* wurtzite beryllia, boron dopant on an oxygen site, net charge -3 e: r2SCAN off-center displacement of B 0.23 Å